Calculated properties

At the rev-vdW-DF2 level, the reaction PH* → H* + P* on Pt(111) (remark: not checked against measurements) shows a ΔE_rxn (species adsorbed separately) of -0.48 eV. According to RPBE//rev-vdW-DF2, adsorbed Si3H8 → adsorbed SiH3SiHSiH3 + adsorbed H on Ni/Si-terminated NiSi(111) bearing 0.6 iPr-dad ligands per nm² (1.54 nm² cell, iPr-dad: 1,4-diisopropyl-1,4-diazabutadiene) (remark: not checked against measurements; an adsorbed state may be short-lived) has a ΔE_rxn (species adsorbed separately) of -1.29 eV. At the optB88-vdW//rev-vdW-DF2 level, the bond-breaking step HCOOH* → COOH* + hydrogen adatom on rhodium (111) with a preadsorbed CH2CHCH2 density of 3.0 nm⁻² (1.01 nm² cell) (remark: not checked against measurements) shows a ΔE_rxn (species adsorbed separately) of -0.61 eV. According to optB88-vdW//rev-vdW-DF2, SiClI3* → SiClI2* + I* on Co/Si-terminated CoSi2(110) (remark: not checked against measurements) has a ΔE_rxn (species adsorbed separately) of -1.39 eV. According to RPBE//r2SCAN+rVV10, the etch step ClF3(g) → ClF2 (on 2 N) + F (on 1 Si), with the surface's N-Si and N-Si parted (ClF3 breaking its Cl-F bond) on pristine (10-10) facet of β-phase Si3N4 (1.32 nm² cell) (remark: not checked against measurements) has a product energy relative to the separated reactants of -4.57 eV. At the r2SCAN+rVV10//rev-vdW-DF2 level, decomposition of adsorbed Ti(CH2)Cl3 to adsorbed TiCl3 and adsorbed CH2 on Si/Ti-terminated Ti5Si3(0001) (remark: this method puts whole depositions too far uphill; run without spin, with rev-vdW-DF2's change with spin added; the program warned about an electronic state) shows a ΔE_rxn (species adsorbed separately) of -1.39 eV. At the rev-vdW-DF2 level, the reaction CHCHCCHC* → CHCHCCH* + C* on Mo/Si-terminated tetragonal MoSi2(110) (remark: not checked against measurements) shows a ΔE_rxn (species adsorbed separately) of -0.05 eV. At the RPBE//r2SCAN+rVV10 level, the ligand transfer F* + AlCl(CH3)2 → Cl* + AlF(CH3)2, which hands Cl to a top Ga atom (originally bonded to 5 F; already with 2 Cl in place of as many F) on 5-fold site on the GaF3(01-12) surface (2.01 nm² cell) (remark: not checked against measurements; other bonds change too; the ligand ends on another atom) shows a ΔE (separated reactants → separated products) of -0.45 eV. At the rev-vdW-DF2//r2SCAN+rVV10 level, the etch step (*Ge)2GeBr2 + F(g) → (*Ge)GeBr2F + *Ge• (F• breaking the Ge-Ge back bond; once the site has reacted with 1 Br2) on Ge(100)-(2×1), with one Br on each dimer atom (1.28 nm² cell) (remark: not checked against measurements; includes the strain of a crowded layer; its electronic state is in doubt; one ligand starts as a bridge to another atom; other bonds change too) shows a reaction energy relative to the separated reactants of -4.36 eV. According to r2SCAN+rVV10//rev-vdW-DF2, the reaction CCF* → CF* + C* on Ir(100) (remark: not checked against measurements) has a ΔE_rxn (species adsorbed separately) of -0.94 eV. According to rev-vdW-DF2//r2SCAN+rVV10, the etch step (*Si)2SiBr2 + H2O(g) → (*Si)SiBr2(OH) + *SiH (H2O breaking the Si-Si back bond; once the site has reacted with 1 Br2) on silicon (100) surface in the 2×1 reconstruction with one bromine atom at each end of every dimer (1.18 nm² cell) (remark: not checked against measurements; includes the strain of a crowded layer; one ligand starts as a bridge to another atom; other bonds change too) has a product energy relative to the separated reactants of -1.25 eV. At the r2SCAN+rVV10 level, the reaction Ga-O + HCl → Ga-Cl + H-O of one molecule with one Ga-O bond in a-Ga2O3 (mean over 3 typical bonds) (remark: this method missed its lab check on reaction energies; a learned potential made the glass; the search is unsure in glasses with a metal; at some sites the attacked bond doesn't fully break; at some sites it includes a lasting rearrangement of the glass) shows a reaction energy relative to the gas-phase molecule and the pristine glass (negative = exothermic) of 0.58 eV. According to optB88-vdW//rev-vdW-DF2, the reaction Hf(MeCp)N* → Hf(MeCp)* + N* on Hf/N-terminated HfN(100) (remark: this method puts whole depositions too far uphill) has a ΔE_rxn (species adsorbed separately) of 2.45 eV. At the RPBE//rev-vdW-DF2 level, Si2H6(ads) → SiH3SiH2(ads) + H(ads) on Si-terminated PtSi(011), axes b < a < c, at an Cl precoverage of 6.3 nm⁻² (1.58 nm² cell) (remark: not checked against measurements; the surface itself rearranges) shows a ΔE_rxn (species adsorbed separately) of 0.99 eV. At the r2SCAN+rVV10//rev-vdW-DF2 level, SiH4* → SiH3* + H* on Si-precovered Co/Si-terminated CoSi(100) (13.7 Si/nm²) (1.17 nm² cell) (remark: not checked against measurements; the slab's lower magnetic state isn't used) shows a ΔE_rxn (species adsorbed separately) of -1.07 eV. At the rev-vdW-DF2 level, the reaction H2* → 2 H* on Si-terminated C54-TiSi2(111) precovered with 17.6 H per nm² (1.36 nm² cell) (remark: not checked against measurements; the surface itself rearranges; the layer has a lower arrangement that the search missed; the search may have missed a lower arrangement of the layer; may include a further rebuilding of the surface) shows a ΔE_rxn (species adsorbed separately) of -0.41 eV. At the r2SCAN+rVV10 level, the ligand transfer F* + AlCl(CH3)2 → Cl* + AlF(CH3)2, which hands Cl to a top Al atom (originally bonded to 5 F; already with 1 Cl in place of as many F) on (01-12) surface of α-AlF3 at its pentacoordinate site (1.92 nm² cell) (remark: not checked against measurements; other bonds change too; the ligand ends on another atom) shows an E(separated products) − E(most strongly bound state found) of 2.90 eV. At the r2SCAN+rVV10//rev-vdW-DF2 level, HCOOH* dissociating into COOH* and H* on Mo (110) precovered with 1.1 methylbenzene per square nanometre (1.75 nm² cell) (remark: not checked against measurements) shows a ΔE_rxn (species adsorbed separately) of -0.56 eV. According to r2SCAN+rVV10//rev-vdW-DF2, the reaction CHOH* → HCO* + H* on Al/Ru-terminated RuAl(110) (remark: not checked against measurements; the slab's lower magnetic state isn't used) has a ΔE_rxn (species adsorbed separately) of -1.01 eV. At the rev-vdW-DF2 on r2SCAN+rVV10 geometries level, the reaction Si-CH3 + CH3OH → Si-OCH3 + CH4 of one molecule with one Si-CH3 bond in organosilicate glass (SiCOH) with one methyl group to each Si (modelled as Si22C22O33H66) (at one 1.85 Å bond picked for a low transition state, with the attacked Si bonded to 2 O and 2 C, and the leaving C to 3 H and 1 Si at angles of 111°, 111° and 112° to the bond) (remark: the same calculation in r2SCAN+rVV10 missed its lab check on reaction energies; the glass is a bond-switching model) shows an energy of reaction (referenced to the free gas and pristine glass, with the byproduct desorbed to the gas phase, negative when favorable) of -1.19 eV. At the rev-vdW-DF2 level, the reaction Zr(cyclo[C(CH3)CHCCHCH])* → Zr* + cyclo[C(CH3)CHCCHCH]* on Al-terminated D023-ZrAl3(110) (remark: this method puts whole depositions too far uphill) shows a ΔE_rxn (species adsorbed separately) of 1.67 eV. According to RPBE//rev-vdW-DF2, the elementary step SiClOCH3* → CH3O* + SiCl* over silicon-terminated ZrSi2(021) indexed with c < a < b (remark: not checked against measurements) has a ΔE_rxn (species adsorbed separately) of -0.63 eV. According to RPBE//r2SCAN+rVV10, the etch step NF3(g) → 3 F (each on 1 Mo) + N (on 5 Mo) (NF3 breaking its N-F bond) on clean (001)-oriented β-Mo2N slab (1.44 nm² cell) (remark: not checked against measurements; its electronic state is in doubt; r2SCAN+rVV10's magnetism here may be an artefact; the surface is metastable, as it has a lower form) has a reaction energy relative to the separated reactants of -9.73 eV. At the optB88-vdW//rev-vdW-DF2 level, the CC(O)CHC(CF2)O* → CCCHC(CF2)O* + O* step on a θ-CuAl2(101) slab with mixed Al/Cu termination (remark: not checked against measurements) shows a ΔE_rxn (species adsorbed separately) of -1.24 eV. According to HSE06-D3(BJ)//r2SCAN+rVV10, the ligand transfer F* + SiHCl(CH3)2 → H* + SiFCl(CH3)2, which hands H to a top Li atom (originally bonded to 5 F) on LiF (100) surface (1.18 nm² cell) (remark: not checked against measurements; a surface atom is also pulled from its site) has a reaction energy before product desorption, relative to the separated reactants of 2.10 eV. At the rev-vdW-DF2//r2SCAN+rVV10 level, the reaction O-H* + Ge(OMe)4 → O-Ge(OMe)3* + MeOH (first ligand exchange) on hydroxylated α-Al2O3(0001), with 15.3 bridging OH per nm² (1.37 nm² cell) (remark: not checked against measurements) shows a reaction energy with reactants and products at infinite separation of -0.52 eV, a reaction energy from separated reactants to separated products at the most favorable site found of -0.77 eV, a ΔE (separated reactants → adsorbed products, before desorption) of -1.22 eV and an energy required to desorb the gaseous product of 0.70 eV. According to ωB97M-V//r2SCAN+rVV10, the etch step *OH + *OH → *O + H2O(g) (H2O forming from OH and a neighbouring OH; once the site has reacted with 2 HF) on m-WO3(001), clean surface (1.08 nm² cell) (remark: not checked against measurements; other bonds change too; the initial surface may have a lower form) has a ΔE_rxn (separated products, best site found) of 0.72 eV. According to r2SCAN+rVV10//rev-vdW-DF2, the dissociation of adsorbed AlH(CH3)2 into adsorbed Al(CH3)2 and H on Al/Rh-terminated RhAl(110) with 11.9 preadsorbed F atoms per nm² (1.01 nm² cell) (remark: this method puts whole depositions too far uphill; the surface itself rearranges; an adsorbed state may be short-lived; it may split as it lands; the layer rearranges into a lower form than its reference; the layer has a lower arrangement that the search missed; may include a further rebuilding of the surface) has a ΔE_rxn (species adsorbed separately) of -0.27 eV. According to rev-vdW-DF2//r2SCAN+rVV10, the reaction O-W(NtBu)2(NMe2)* + NH3 → O-W(NtBu)(NH2)(NHtBu)(NMe2)* (addition across a double bond; following O-H* + W(NtBu)2(NMe2)2 → O-W(NtBu)2(NMe2)* + HNMe2; the grafted W is bonded to one O of the surface) on hydroxylated α-cristobalite SiO2(101) (single silanols, 4.9 OH/nm²) (1.63 nm² cell) (remark: not checked against measurements) has a reaction energy ΔE (separated reactants → product) of 0.25 eV and a reaction energy from separated reactants to product at the most stable site found of -0.24 eV. At the RPBE//rev-vdW-DF2 level, I transfer to the surface (SiH2I2* → SiH2I* + I*) on the Si-terminated NiSi2(111) slab with a preadsorbed Cl layer of 7.8 atoms nm⁻² (1.15 nm² cell) (remark: not checked against measurements; the surface itself rearranges; the layer rearranges into a higher form than its reference, and a lower one may exist) shows a ΔE_rxn (species adsorbed separately) of 3.34 eV. At the rev-vdW-DF2 level, adsorbed Al(C2H5)I splitting into adsorbed AlI and C2H5 on the η2-CuAl(001) slab (Al/Cu-terminated, axes b < c < a) (remark: this method puts whole depositions too far uphill) shows a ΔE_rxn (species adsorbed separately) of -0.13 eV. According to rev-vdW-DF2 on r2SCAN+rVV10 geometries, the reaction Nb-O + H2 → Nb-H + H-O of one molecule with one Nb-O bond in a-Nb2O5 (at one 1.88 Å bond picked for a low transition state and for a low product, with the attacked Nb bonded to 5 O, and the leaving O to 2 Nb at an angle of 99° to the bond) (remark: the same calculation in r2SCAN+rVV10 missed its lab check on reaction energies; a learned potential made the glass; other bonds change too; the search is unsure in glasses with a metal; reducing the cations instead may be far more favourable; the attacked bond doesn't fully break) has a reaction energy relative to the gas-phase molecule and the pristine glass (negative = exothermic) of -0.24 eV.